Simulation summary

Ga4Ru2Y3 [C2/m], recoil-free γ-ray resonance absorption by ruthenium-99 | DFT (r2SCAN) | isomer shift against Ru metal (Ru): -0.34 mm/s | quadrupole coupling (Ru): 0.31 mm/s | field gradient Vzz (Ru): 4.03 ×10²¹ V/m² | field gradient's asymmetry (Ru): 0.93